Computed values

r2SCAN+rVV10 run on bare a-Al2O3, surface O atom (bonded to 2 Al; 3.7 Å below the adsorbate-free surface's top heavy atom) beside reacted MeOH (split into CH3O (on Al) and H (on O)), adsorption density 0.90 nm⁻² (remark: one small patch, and a learned potential made the glass; other products may be lower) finished: distance from O to its nearest bonded Al neighbour = 1.69 angstrom, maximum O–Al bond length = 1.70 angstrom